Computed values

hexagonal La2O3 (space group P-3m1, #164), scandium atom occupying a lanthanum lattice site (Sc_La), charge +1, spin 1/2, about Cs symmetry, nucleus: La with 7 O at 2.33 to 2.77 Å, 2.77 Å from the atom with the most spin, mean of 2 alike; DD-PBE0 on HSE06 geometries (remark: the isotropic part lacks core polarization); A_iso(¹³⁹La): -14.8 MHz; anisotropic ¹³⁹La hyperfine coupling constant b (A∥ = a + 2b): -0.80 MHz